Calculated properties

With r²SCAN0, we obtain for CuAgIn<sub>2</sub>Se<sub>4</sub> in I-4 an excess enthalpy over a mechanical mixture of I-42d CuInSe<sub>2</sub> and I-42d AgInSe<sub>2</sub> of 5.831 meV per atom. With PBEsol, we obtain for ordered AgBSe<sub>0.5</sub>Te<sub>1.5</sub> in C2 (-1.5% equibiaxial strain in (001)) (remark: doubtful) an average high-frequency dielectric constant of 11.71 and an isotropically averaged refractive index n(λ → ∞) of 3.421. Calculations on In2Bi in P63/mmc with HSE06 yield a calculated bandgap energy of 0.00 eV. Calculations on BaAl2SiSe6 in P1 with r2SCAN yield an atomic volume of 26.9 Å3/atom. With MGGAC, we obtain for GaB<sub>3</sub>N<sub>4</sub> in Pm a calculated smallest valence-to-conduction band gap at the same k-point of 3.337 eV. Calculations on Ga<sub>2</sub>TaAsO<sub>8</sub> in Cmmm (-1.2% equibiaxial strain in (010)) with r2SCAN (remark: without LO-TO splitting) yield a maximum zone-center phonon frequency (no LO-TO splitting) of 919 1/cm. Calculations on ordered In<sub>0.25</sub>Ga<sub>0.5</sub>Al<sub>0.25</sub>Sb in P-42m (+2% equibiaxial strain in (001)) with SevenNet-l3i5 (machine-learned potential) yield an atomic volume of 32.1 Å3/atom. With r2SCAN, we obtain for In6AlAs7 in I-4m2 (remark: without LO-TO splitting) a maximum zone-center phonon frequency (no LO-TO splitting) of 345 1/cm. Calculations on Nb4CuGa in I422 with HSE06 yield a calculated bandgap energy of 0.00 eV. With PBEsol, we obtain for ordered LiMg<sub>0.5</sub>Hg<sub>0.5</sub>As in P-4m2 (remark: without LO-TO splitting) a maximum zone-center phonon frequency (no LO-TO splitting) of 363 1/cm. Calculations on ordered CdS<sub>0.5</sub>Te<sub>0.5</sub> in R-3m (pressure: 2 GPa) with rVV10 yield a lowest zone-centre optic mode frequency (negative when imaginary) of 57.08 1/cm. With LDA, we obtain for Cu<sub>2</sub>ThSb<sub>2</sub> in P-3m1 a density of states N(E) averaged over approximately E<sub>F</sub> ± 0.2 eV of 0.165 states/eV per atom, a Hill-averaged shear modulus G<sub>H</sub> of 19.29 GPa, an E<sub>VRH</sub> of 54.14 GPa, a c<sub>11</sub> of 181.2 GPa, a c<sub>12</sub> of 70.04 GPa and a c<sub>13</sub> of 51.88 GPa.